Computed values

Task: estimate the PBEsol+D3(BJ) result for CSe2 in Cmce (at 1 GPa) (remark: doubtful: it includes the strain energy of another functional's geometry).
Answer: enthalpy relative to the R-3c structure -18.67 meV/atom